V_O+N near the SiO2/Si0.75Ge0.25(001) interface, with the Si0.75Ge0.25 strained to Si, within Si0.75Ge0.25, 0.3 Å from interface no. 1 / r²SCAN (remark: one site in one model; shallow levels aren't counted) / charge state stable throughout the band gap of Si0.75Ge0.25 -1 e